Simulation summary

With r²SCAN-L, we obtain for MgInCu3Ag in No. 160 a heat of formation of -0.04 eV atom⁻¹. Calculations on Ti3Rh in No. 225 with DFT (PBEsol) (remark: not the ground state) yield a heat of formation of -0.37 eV atom⁻¹. Calculations on Al3PAs2 in I-4m2 with PET-MAD-S 1.6 (machine-learned potential) yield a heat of formation of -0.65 eV atom⁻¹. Calculations on ZrPtS4 in Cm with r2SCAN meta-GGA (remark: doubtful: it includes the strain energy of another functional's geometry) yield a heat of formation of -0.84 eV atom⁻¹. Calculations on Ta3Pt in No. 223 with DFT (PBEsol) yield a heat of formation of -0.43 eV atom⁻¹. With r²SCAN+SOC, we obtain for Nb2Si in No. 140 a heat of formation of -0.64 eV atom⁻¹. With DFT (PBEsol), we obtain for LaLuS2F2 in C2/m a heat of formation of -2.97 eV atom⁻¹. Calculations on NaLi3ZrSe4 in No. 215 with DFT (PBEsol) yield a heat of formation of -1.18 eV atom⁻¹.